Calculated properties

| formula | space group | functional | remark | result |
|---|---|---|---|---|
| SrAg2GeSi | I4mm | vdW-DF2 | - | density of states within about 0.2 eV of the Fermi level 0.347 states/eV per atom |
| Sn₂AgAuPd | #156 | PBEsol+DMFT | - | calculated band gap 0.0 eV |
| vanadium ditelluride | #186 | HSE06 | - | largest spin moment on one atom 1.797 μB |
| SnInAg₂ | #11 | rMS-RPBEl | doubtful: it includes the strain energy of another functional's geometry | formation energy 0.0 eV/atom |